DFT results

Calculations on hexagonal Al3 C3 Y1 (space group P6$_3$/mmc, no. 194) with r2SCAN+rVV10 yield a computed band gap of 0.20 eV.

Calculations on trigonal Mg1 P1 S1 Y1 (space group P3m1, no. 156) with r2SCAN yield a computed band gap of 1.80 eV.

With HSE06, we obtain for RbCdF3 (space group I4/mcm) a computed band gap of 5.28 eV.

With HSE06, we obtain for CuBe2BS4 (space group Pmn21) a computed band gap of 3.69 eV.

With HSE06, we obtain for monoclinic Bi2 Hg1 P2 (space group C2/m, no. 12) a computed band gap of 0.00 eV.

Calculations on rhombohedral F6 Pb1 Ti1 (space group R-3m, no. 166) with HSE06 yield a computed band gap of 6.01 eV.

With DD-RSH-CAM with spin-orbit coupling, we obtain for monoclinic Cd3 Li1 Mg1 P3 (space group Cm, no. 8) a computed band gap of 1.25 eV.

Calculations on monoclinic B1 Be1 F5 (space group P2$_1$, no. 4) with r2SCAN+rVV10 yield a computed band gap of 9.40 eV.

Calculations on monoclinic B1 Ir1 Th1 (space group P2$_1$/c, no. 14) with PBE yield a computed band gap of 0.00 eV.

Calculations on hexagonal B1 Na1 Pt1 (space group P-6m2, no. 187) with PBEsol yield a computed band gap of 0.00 eV.

With r2SCAN, we obtain for Tl2Cu2ZrS4 (space group C2/m) a computed band gap of 0.43 eV.

Calculations on Pb2Bi2O5 (space group C2/m) with HSE06 yield a computed band gap of 2.61 eV.

Calculations on tetragonal Mg1 O4 Sb2 (space group P4$_2$/mbc, no. 135) with r2SCAN yield a computed band gap of 2.82 eV.

With HSE06+D3, we obtain for orthorhombic Ag1 Cs1 Te1 (space group Pnma, no. 62) a computed band gap of 1.76 eV.

Calculations on trigonal Ba2 Cl1 H3 (space group P-3m1, no. 164) with HSE06 yield a computed band gap of 2.99 eV.

Calculations on rhombohedral P1 Sb1 Se3 (space group R3m, no. 160) with HSE06 yield a computed band gap of 0.71 eV.